Task: estimate the r2SCAN+rVV10 result for SBr2 [Fdd2].
Answer: cell volume per atom 31 Å³/atom

Task: estimate the GGA-PBE result for Li6AlSi [R-3m].
Answer: calculated density 1.30 g cm⁻³, cohesive energy 2.40 eV per atom and electronic DOS g(EF) 0.24 per eV per atom

Task: estimate the r²SCAN result for K2BeSiO4 [I-4].
Answer: E_f -2.7 eV per atom

Q: What does r²SCAN give for Cs2NaFe2S4 [C2]?
A: The E_f is -1.1 eV per atom.

Task: estimate the rev-vdW-DF2 result for ScOCl [P4/nmm].
Answer: calculated density 3.31 g cm⁻³ and ΔE vs. competing phases 90 meV atom⁻¹

Q: What does r2SCAN+rVV10 give for As2O2Cl6 [C2/m]?
A: The E_f is -0.8 eV per atom.

Task: estimate the r2SCAN+rVV10 result for LiBaAlSb2 [I-4m2].
Answer: total magnetic moment per atom 0.0 μ_B/atom

Task: estimate the r2SCAN+rVV10 result for Ce2CdN2Te2 [P42/nmc].
Answer: cell volume per atom 23 Å³/atom

Q: What does GGA-PBE give for huntite-type yttrium chromium borate?
A: The E_f is -2.4 eV per atom.

Task: estimate the GGA-PBE result for YBC3 [Pbam].
Answer: E_f -0.2 eV per atom

Q: What does r²SCAN give for the (310) YTa4C5 surface [I4/m]?
A: The E_surf is 1.4 J m-2.

Q: What does r²SCAN give for Pt2RhO6 [Pnnm]?
A: The current spin polarization P (maximized over direction) is 0.0 %, the maximal altermagnetic spin-splitting energy is 0.00 eV, the average AM spin splitting is 0.000 eV and the E(lowest non-altermagnetic order) − E(lowest altermagnetic order) is -8.9 meV per magnetic atom.